DFT results

According to PBEsol, ZnGa2SeSTe2 [P1] has a lowest optical phonon at the zone centre (negative if imaginary) of 67.25 cm⁻¹.
According to HSE06, CoPS$_4$ [C2/m] has a computed band gap of 1.36 eV.
At the MACE-MPA-0 (machine-learned potential) level, InAl2NAs2 [Cm] (remark: doubtful: it relaxed to a cell whose proportions differ from the given one's by over 8%; without LO-TO splitting) shows a highest zone-center phonon frequency of 571 cm-1.
According to HSE06, ZnCd5Se6 [P31m] (remark: doubtful: it includes the strain energy of another functional's geometry) has an energy of mixing from CdSe and ZnSe in the P63mc structure of 4.365 meV/atom.